{"formula": "tetragonal Al2NiRu", "sg": "P4/mmm", "xc": "PBE", "energy of formation [eV/atom]": -0.7}
{"formula": "monoclinic Sc3BiSeTe5", "sg": "Cm", "case": "freestanding sheet, 1-layer", "xc": "LDA", "calculated band gap [eV]": 0.6}
{"formula": "tetragonal nickel monosulfide", "sg": "P42/mmc", "case": "(1 0 1) surface, 8.5 Å thin film", "xc": "PBEsol", "ionization energy [eV]": 5.3}
{"formula": "tungsten disulphide", "case": "neutral missing S atom in a sheet, periodic cell with 36 atoms", "xc": "PBE", "electron affinity [eV]": 4.4}
{"formula": "monoclinic cadmium metastannate", "sg": "C2/m", "case": "(1 0 0) surface, 11.6 Å thin film", "xc": "PBE", "mean distance to the nearest neighbour [Å]": 2.102, "distance between the film's outermost nuclei [Å]": 10.61, "shortest distance between two atoms [Å]": 2.019}
{"formula": "orthorhombic SnSi3", "sg": "Pmn21", "case": "neutral missing Si atom (next to 4 Si), 32-atom cell, Sn-rich growth conditions", "xc": "LDA", "remark": "doubtful: it includes the strain energy of another functional's geometry", "defect formation energy [eV]": 2.4}
{"formula": "trigonal Mo4SSeTe6", "sg": "P3m1", "xc": "rev-vdW-DF2", "lattice constant a [Å]": 3.457, "lattice constant c [Å]": 27.44}
{"formula": "trigonal niobium digermanide", "sg": "P3212", "case": "neutral missing Nb atom, periodic cell with 27 atoms", "xc": "PBEsol", "mean outward shift of the defect site's first shell of neighbours [Å]": -0.048, "largest shift of a host atom [Å]": 0.131}
{"formula": "monoclinic Ga2In3As3Sb2", "sg": "Cm", "case": "neutral In-on-Sb antisite (next to 3 Ga and 1 In), 30-site supercell, all Δμ = 0 relative to the elemental phases", "xc": "LDA", "remark": "doubtful: it includes the strain energy of another functional's geometry", "defect formation energy [eV]": 1.5}
{"formula": "hcp Ni", "sg": "P63/mmc", "case": "(10-10) surface, 17.2 Å film", "xc": "r2SCAN", "density of states within about 0.2 eV of the Fermi level [states/eV per atom]": 1.544, "spin polarisation near the Fermi level [%]": -79.55, "largest spin moment on one atom [μB]": 0.921}
{"formula": "Mg2PtSi", "sg": "P63/mmc", "case": "neutral Pt-on-Si antisite, 32-atom cell, from the pure elements", "xc": "PBEsol", "remark": "doubtful: it includes the strain energy of another functional's geometry", "defect formation energy [eV]": 0.0}
{"formula": "tetragonal lithium zinc thiophosphate", "sg": "I-4", "case": "(1 0 0) surface, 5.7 Å thin film", "xc": "PBE", "electron affinity [eV]": 3.4}